Q: What does HSE06 hybrid DFT give for ordered ZnS0.5Se0.5 [I-42d, No. 122] (-0.5% (110) biaxial strain)?
A: The strain normal to the (110) plane is 0.372 %.

Q: What does r2SCAN meta-GGA give for AgInTe2 [I-42m, No. 121] (-1% (110) biaxial strain)?
A: The strain normal to the (110) plane is 0.160 %.

Task: estimate the r2SCAN meta-GGA result for chalcopyrite LiInTe2 [I-42d, No. 122] (+1.6% (110) biaxial strain).
Answer: strain normal to the (110) plane -1.261 %

Task: estimate the r2SCAN meta-GGA result for ScGa2AlN4 [P-4m2, No. 115] (-1% (110) biaxial strain).
Answer: strain normal to the (110) plane 1.165 %

Task: estimate the r2SCAN meta-GGA result for Ta2Co [I4/mcm, No. 140] (+2% (110) biaxial strain).
Answer: strain normal to the (110) plane -2.288 %

Q: What does r2SCAN meta-GGA give for TlSe-type InGaTe2 [I4/mcm] (-2% biaxial strain in the (110) plane)?
A: The strain normal to the (110) plane is 1.502 %.

Q: What does r2SCAN meta-GGA give for Ir5Ni [P4/mmm, No. 123] (-1% (110) biaxial strain)?
A: The strain normal to the (110) plane is 0.818 %.

Task: estimate the r2SCAN meta-GGA result for ZrIr2Zn [P4/mmm] (-1.5% biaxial strain in the (110) plane).
Answer: strain normal to the (110) plane 1.260 %

Q: What does r2SCAN meta-GGA give for BaAg2Si2 [I4/mmm, No. 139] (-1% (110) biaxial strain)?
A: The strain normal to the (110) plane is 0.890 %.

Task: estimate the r2SCAN meta-GGA result for InGaAl2N4 [P-42m, No. 111] (+0.8% (110) biaxial strain).
Answer: strain normal to the (110) plane -0.457 %

Q: What does r2SCAN meta-GGA give for cassiterite (SnO2) (-2% (110) biaxial strain)?
A: The strain normal to the (110) plane is 0.795 %.

Q: What does r2SCAN meta-GGA give for Li2O [P42/mnm, No. 136] (-2.4% (110) biaxial strain)?
A: The strain normal to the (110) plane is 0.628 %.

Q: What does r2SCAN meta-GGA give for Sr2AlO3H [I4mm] (-3% biaxial strain in the (110) plane)?
A: The strain normal to the (110) plane is 1.062 %.

Task: estimate the r2SCAN meta-GGA result for rutile-type RuO2 (+1% (110) biaxial strain).
Answer: strain normal to the (110) plane -0.479 %

Task: estimate the r2SCAN meta-GGA result for TiGeO4 [I-4m2, No. 119] (-1.2% (110) biaxial strain).
Answer: strain normal to the (110) plane 1.244 %

Q: What does r2SCAN meta-GGA give for MnCo2Ga3 [P4/mmm, No. 123] (-1.2% (110) biaxial strain)?
A: The strain normal to the (110) plane is 0.837 %.